When siliceous ferrierite (SiO2) (space group Immm) is calculated with r²SCAN+rVV10, the enthalpy of formation is -3.01 eV/atom. Measurements on SiO2 (amorphous, vitreous) find a formation enthalpy of -903.49 kJ/mol (298 K).
When orthorhombic CoSbS3 (space group Pnma) is calculated with DFT (r2SCAN), the elastic shear modulus is 35 GPa and the tensile modulus is 84 GPa.
We ran DFT (r2SCAN) on a neutral Sn vacancy in MgSnI4 (space group Imma) (Sn-rich) and found that its E_f is 1.93 eV.
When the (10-11) face of hexagonal WCaN2 (space group P6_3/mmc) is calculated with r²SCAN+rVV10, the surface energy σ is 2.60 J m⁻².